NiNb2O6 (space group Pbcn), (010) slab | r2SCAN+U | surface energy per unit area: 1.09 J m-2
Bi16Ti14RuWO56 (space group C2) | r2SCAN | density: 7.52 g/cm^3 | energy relative to the most stable decomposition products: 40 meV/atom | cohesive energy (E_coh): 5.43 eV per atom
Mn6Sc2O9 (space group P-31m) | r2SCAN | shear modulus μ: 56 GPa | E-modulus: 147 GPa
V3Pd22In7 (space group Fmmm) | r2SCAN | E_f: -0.45 eV per atom